Calculated properties

Compound & Space group & System & Theory & Remark & Result \\
\hline
WC (tungsten carbide) & P-6m2 & rhenium on the tungsten site (ReW), Δμ_i ≤ 0 and vacancy E_f ≥ 0 as the only bounds on the rich limits, no limits from other compounds & r²SCAN & not checked against measurements & dissolution energy of Re from bulk Re (W-rich) 0.07 eV; dissolution energy of Re from bulk Re (C-rich) -0.39 eV \\
Au & Fm-3m & Ca on Au's site & optB86b-vdW on r2SCAN geometries & not checked against measurements & E_sol(Ca) vs. bulk Ca -2.14 eV \\
Ta2AlC & P63/mmc & antimony on the tantalum site (SbTa) & optB86b-vdW on r2SCAN geometries & not checked against measurements & solution energy of Sb relative to bulk Sb and bulk Ta 4.48 eV \\
Ni interstitial in a-LaAlO3 & - & charge state -1, E_F at midgap, averaged over the lowest-energy site of each cell & r2SCAN+rVV10 on r2SCAN geometries & not checked against measurements; a learned potential made the glass; charge or spin leaves the guest in some cells & incorporation energy with respect to bulk Ni 3.42 eV; solution energy referenced to the isolated Ni atom -1.43 eV \\
Ti2AlN & P63/mmc & niobium interstitial (Nb_i) & RPBE on r2SCAN geometries & not checked against measurements; it pushes an atom of Al off its site & E_sol(Nb) vs. bulk Nb 3.20 eV \\
TaSi2 (tantalum disilicide) & P6222 & oxygen interstitial (O_i), minimum-energy configuration, O uptake from O2 gas & PBEsol on rescaled r2SCAN geometries & not checked against measurements & heat of solution without zero-point correction -0.09 eV; solution energy including r2SCAN zero-point energy -0.06 eV \\
Ni interstitial in a-Y2Si2O7 & - & charge state +2, E_F at midgap, averaged over the lowest-energy site of each cell & DD-PBE0 on r2SCAN geometries & not checked against measurements; a learned potential made the glass & solution energy referenced to the isolated Ni atom -3.39 eV \\
Ni interstitial in a-Ta2O5 & - & charge state +3, E_F at midgap, averaged over the lowest-energy site of each cell & DD-PBE0 on r2SCAN geometries & not checked against measurements; a learned potential made the glass & solution energy referenced to the isolated Ni atom -3.49 eV \\
PtAl2 & Fm-3m & Ag on Pt's site, rich limits set by the pure elements or spontaneous vacancies, ignoring other compounds & r²SCAN & not checked against measurements & dissolution energy of Ag from bulk Ag (Pt-rich) 2.79 eV; dissolution energy of Ag from bulk Ag (Al-rich) -0.11 eV \\
Co interstitial in a-MgSiO3 & - & charge state +3, E_F at midgap, averaged over the lowest-energy site of each cell & HSE06 on r2SCAN geometries & not checked against measurements; a learned potential made the glass & solution energy referenced to the isolated Co atom -0.64 eV \\
TiAlN2 & I41/amd & vanadium on the aluminum site, alloy with an ordered atomic arrangement & PBEsol on r2SCAN geometries & not checked against measurements & solution energy of V relative to bulk V and bulk Al -0.58 eV \\
RhAl (rhodium aluminide) & Pm-3m & silicon on the rhodium site (SiRh) & PBEsol on r2SCAN geometries & not checked against measurements & solution energy of Si relative to bulk Si and bulk Rh 3.37 eV \\
amorphous GeSe2 & - & one Xe atom, at one cell's lowest site, centred 3.58 Å from the nearest atom of the undisturbed glass, closest contact Xe to Se 3.75 Å & rev-vdW-DF2 on r2SCAN+rVV10 geometries & not checked against measurements; a learned potential made the glass & solution energy (relative to the free gas, negative if bound) -0.31 eV \\
ZrSi2 & Cmcm & Hf on Zr's site, rich limits set by the pure elements or spontaneous vacancies, ignoring other compounds & optB86b-vdW on r2SCAN geometries & not checked against measurements & dissolution energy of Hf from bulk Hf (Zr-rich) 0.31 eV; dissolution energy of Hf from bulk Hf (Si-rich) -1.70 eV \\
NbN (niobium nitride) & P-6m2 & zinc on the nitrogen site (ZnN), Δμ_i ≤ 0 and vacancy E_f ≥ 0 as the only bounds on the rich limits, no limits from other compounds & optB86b-vdW on r2SCAN geometries & not checked against measurements & dissolution energy of Zn from bulk Zn (Nb-rich) 5.83 eV; dissolution energy of Zn from bulk Zn (N-rich) 8.50 eV \\
MoP (molybdenum phosphide) & P-6m2 & chromium on the molybdenum site (CrMo) & optB86b-vdW on r2SCAN geometries & not checked against measurements & solution energy of Cr relative to bulk Cr and bulk Mo 0.54 eV \\
interstitial Ti atom in amorphous hydrogenated silicon carbonitride, a-SiCN:H, containing 39 at.% H & - & charge state +3, E_F at midgap, averaged over the lowest-energy site of each cell & PBEsol on r2SCAN geometries & not checked against measurements; the glass is a bond-switching model; the glass settled further in some cells & incorporation energy with respect to bulk Ti 4.40 eV; solution energy referenced to the isolated Ti atom -1.42 eV \\
Pt interstitial in a-Ti47N33O20 & - & relaxed from the largest voids, site-averaged & r²SCAN & not checked against measurements; a learned potential made the glass; the glass settled further at some sites & incorporation energy with respect to bulk Pt 0.45 eV \\
RhSi (rhodium silicide) & Pnma & helium interstitial (He_i), preferred site, He with 4 Si and 5 Rh as neighbors, referenced to gas-phase He & r2SCAN+rVV10 on rescaled r2SCAN geometries & not checked against measurements & heat of solution without zero-point correction 3.78 eV; solution energy including r2SCAN zero-point energy 3.91 eV \\
MoN (molybdenum mononitride) & Pnma & boron interstitial (B_i), lowest-energy site, α-rhombohedral B reference & RPBE on rescaled r2SCAN geometries & not checked against measurements; the defect's cell may have distorted, which slightly raises its energy & heat of solution without zero-point correction 3.14 eV \\
Ni3Si & Pm-3m & Pt on Si's site & PBEsol on r2SCAN geometries & not checked against measurements & solution energy of Pt relative to bulk Pt and bulk Si 2.89 eV \\
Rh interstitial in a-MgAl2O4 & - & q = 0, average of the lowest-energy sites of the cells & r2SCAN+rVV10 on r2SCAN geometries & not checked against measurements; a learned potential made the glass & incorporation energy with respect to bulk Rh 3.33 eV; solution energy referenced to the isolated Rh atom -2.46 eV \\
La interstitial in a-Ta39Al14N47 & - & relaxed from the largest voids, site-averaged & RPBE on r2SCAN geometries & not checked against measurements; a learned potential made the glass & incorporation energy with respect to bulk La 0.43 eV \\
ScAl & Pm-3m & B trapped at a vacancy of Al, B next to 8 Sc and 6 Al, including the vacancy's formation, B taken from B2H6 with release of H2, removed Al referred to the pure element & r²SCAN & not checked against measurements & heat of solution without zero-point correction 1.86 eV; E_sol (with ZPE) 1.47 eV \\